| crystal | system | method | remark | result |
|---|---|---|---|---|
| bare tetragonal SrTiO3(001), TiO2-ended | surface O atom (bonded to 2 Ti and 2 Sr; level with the surface's top heavy atom; one of 16 alike) | PBEsol ΔSCF on r²SCAN+rVV10 geometries | its lab check passed, but had no case like this; the real surface's full reconstruction is left out | O 1s XPS binding energy on the vacuum scale with single-line experimental calibration 534.04 eV; O 1s binding energy shift relative to the substrate peak -0.29 eV |
| hydroxylated wurtzite ZnO(0001), with 5.6 bridging OH per nm² | surface O atom (bonded to Zn, and to Si of the adsorbate; 0.1 Å above the adsorbate-free surface's top heavy atom) beside the adsorbed product of the step O-H* + SiH2Cl2 → O-SiH2Cl* + HCl, coverage 0.92 per nm² | r²SCAN ΔSCF on r²SCAN+rVV10 geometries | its lab check passed, but had no case like this; the slab has an unscreened polarization field; the slab's own field lowers the top's lines by roughly 0.2 eV against the substrate's; the product may have lower forms | O 1s core ionization energy (relative to the vacuum level of the surface with no adsorbate, calibrated using one experimental peak) 534.12 eV; O 1s binding energy shift relative to the substrate peak 0.84 eV; O 1s XPS shift due to initial-state effects, measured from the substrate's own peak 0.15 eV |
| low-cristobalite SiO2 (101) facet terminated by single silanols at 4.9/nm² | surface O atom (bonded to Si; accepting 2 H bonds from O; 0.4 Å below the adsorbate-free surface's top heavy atom) beside reacted 1,3-dimethylimidazol-2-ylidene (turned into C5H9N2 (with H from the slab, with no bond to the surface)), θ = 0.61 nm⁻² | HSE06 ΔSCF on r²SCAN+rVV10 geometries | its lab check passed, but had no case like this; other products may be lower | O 1s core ionization energy (relative to the vacuum level of the surface with no adsorbate, calibrated using one experimental peak) 535.22 eV; O 1s binding energy shift relative to the substrate peak -2.73 eV |
| bare α-Al2O3(0001) | surface O atom (bonded to 3 Al, and to Hf of the adsorbate; level with the adsorbate-free surface's top heavy atom; one of 3 alike) beside intact adsorbed Hf(NEtMe)4, coverage 0.73 per nm² | HSE06 ΔSCF on r²SCAN+rVV10 geometries | its lab check passed, but had no case like this | O 1s core ionization energy (relative to the vacuum level of the surface with no adsorbate, calibrated using one experimental peak) 535.65 eV; O 1s binding energy shift relative to the substrate peak 0.41 eV |
| bare monoclinic HfO2(-111) | surface O atom (bonded to 3 Hf, and to Hf of the adsorbate; 0.4 Å below the adsorbate-free surface's top heavy atom) beside intact adsorbed HfCl4, coverage 0.76 per nm² | r²SCAN ΔSCF on r²SCAN+rVV10 geometries | its lab check passed, but had no case like this; partly dissociated, with a bond stretched by over 18% | O 1s core ionization energy (relative to the vacuum level of the surface with no adsorbate, calibrated using one experimental peak) 535.67 eV; O 1s binding energy shift relative to the substrate peak 0.19 eV; O 1s XPS shift due to initial-state effects, measured from the substrate's own peak 0.11 eV; final-state component of the O 1s CLS (referenced to the substrate line) 0.08 eV |
| 0.25 ML O(hcp)/Ru(0001)-(2×2) | surface O atom (bonded to 3 Ru, and to B of the adsorbate; 0.1 Å above the adsorbate-free surface's top heavy atom) beside intact adsorbed BMe3, θ = 0.99 nm⁻² | r²SCAN ΔSCF on r²SCAN+rVV10 geometries | its lab check passed, but had no case like this | O 1s XPS peak position on a Fermi-referenced binding-energy scale calibrated with one measured line 530.60 eV |
| amorphous InGaZnO4 surface at a coverage of 6.9 OH per nm² | surface O atom (bonded to Ga and In, and to Ga of the adsorbate; 0.4 Å below the adsorbate-free surface's top heavy atom) beside the adsorbed product of the step O-GaMe2* + H2O → O-GaMe(OH)* + CH4 (earlier: GaMe3 binds at O-H and loses Me as CH4), θ = 0.86 nm⁻² | r²SCAN ΔSCF on r²SCAN+rVV10 geometries | its lab check passed, but had no case like this; one small patch, and a learned potential made the glass; the surface is metastable, as it has a lower form; the product may have lower forms | O 1s core ionization energy (relative to the vacuum level of the surface with no adsorbate, calibrated using one experimental peak) 535.02 eV; O 1s binding energy shift relative to the substrate peak 0.47 eV; O 1s XPS shift due to initial-state effects, measured from the substrate's own peak 0.08 eV; final-state component of the O 1s CLS (referenced to the substrate line) 0.39 eV |
| pristine CoSi2(111) terminated by a complete Si–Co–Si triple layer | O atom (in C5O5W; bonded to C; one of 5 alike) of reacted W(CO)6 (split into C5O5W (on Co and Si) and CO (on Co)), θ = 0.91 nm⁻² | RPBE ΔSCF on r²SCAN+rVV10 geometries | its lab check passed, but had no case like this; other products may be lower; a charge-transfer final state, so the main line may lie higher | O 1s XPS peak position on a Fermi-referenced binding-energy scale calibrated with one measured line 532.38 eV |
| hydroxylated (0001) surface of hexagonal La2O3 with 10.0 OH groups per nm² | surface O atom (bonded to 4 La; 3.4 Å below the adsorbate-free surface's top heavy atom) beside the adsorbed product of the step O-H* + MoO2Cl2 → O-MoO2Cl* + HCl, θ = 0.83 nm⁻² | PBEsol ΔSCF on r²SCAN+rVV10 geometries | its lab check passed, but had no case like this; one of several forms of this termination; the surface is metastable, as it has a lower form; the product may have lower forms; a little less sure, as it converged slowly | O 1s core ionization energy (relative to the vacuum level of the surface with no adsorbate, calibrated using one experimental peak) 531.77 eV |
| hydroxylated monoclinic ZrO2(-111), with 4.5 bridging OH per nm² | O atom (bonded to H and C, and to Zr of the surface; donating an H bond to O) of intact adsorbed hexafluoroacetylacetone (enol), coverage 0.75 per nm² | r²SCAN ΔSCF on r²SCAN+rVV10 geometries | its lab check passed, but had no case like this; at best metastable, as a reacted form is lower; a bond of the surface opens | O 1s core ionization energy (relative to the vacuum level of the surface with no adsorbate, calibrated using one experimental peak) 538.10 eV; O 1s binding energy shift relative to the substrate peak 3.44 eV; O 1s XPS shift due to initial-state effects, measured from the substrate's own peak 2.04 eV; final-state component of the O 1s CLS (referenced to the substrate line) 1.40 eV |
| p(2×1)-O/Mo(110) (0.5 ML, threefold hollow) | surface O atom (bonded to 3 Mo, and to Al of the adsorbate; 0.2 Å above the adsorbate-free surface's top heavy atom; one of 2 alike) beside reacted AlCl3 (split into AlCl2 (on O) and Cl (on Mo)), θ = 0.89 nm⁻² | PBEsol ΔSCF on r²SCAN+rVV10 geometries | its lab check passed, but had no case like this; other products may be lower | O 1s XPS peak position on a Fermi-referenced binding-energy scale calibrated with one measured line 531.18 eV |
| bare Al(111) surface | O atom (in C5MoO5; bonded to C; one of 5 alike) of the adsorbed product of the step Mo(CO)6 → Mo(CO)5* + CO*, θ = 0.91 nm⁻² | r²SCAN ΔSCF on r²SCAN+rVV10 geometries | its lab check passed, but had no case like this; the product may have lower forms | O 1s XPS peak position on a Fermi-referenced binding-energy scale calibrated with one measured line 532.77 eV |
| pristine TiN (100) facet | O atom (bonded to Ti of the surface) of adsorbed atomic O, θ = 0.86 nm⁻² | PBEsol ΔSCF on r²SCAN+rVV10 geometries | its lab check passed, but had no case like this; a bond of the surface opens | O 1s XPS peak position on a Fermi-referenced binding-energy scale calibrated with one measured line 529.09 eV |
| Ir(111) with one fcc-bound O atom per four top-layer Ir atoms (2×2 periodicity) | surface O atom (bonded to 3 Ir, and to Al of the adsorbate; 0.1 Å above the adsorbate-free surface's top heavy atom) beside intact adsorbed AlEt3, θ = 0.98 nm⁻² | PBEsol ΔSCF on r²SCAN+rVV10 geometries | its lab check passed, but had no case like this; at best metastable, as a reacted form is lower | O 1s XPS peak position on a Fermi-referenced binding-energy scale calibrated with one measured line 530.91 eV |
| bare RuAl(110) | O atom (bonded to O, and to Ru of the surface; one of 2 alike) of intact adsorbed O2, coverage 1.00 per nm² | RPBE ΔSCF on r²SCAN+rVV10 geometries | its lab check passed, but had no case like this; at best metastable, as a reacted form is lower | O 1s XPS peak position on a Fermi-referenced binding-energy scale calibrated with one measured line 530.96 eV |
| bare W(110) surface | O atom (bonded to C, and to W of the surface) of intact adsorbed CO, θ = 0.88 nm⁻² | RPBE ΔSCF on r²SCAN+rVV10 geometries | its lab check passed, but had no case like this | O 1s XPS peak position on a Fermi-referenced binding-energy scale calibrated with one measured line 531.01 eV |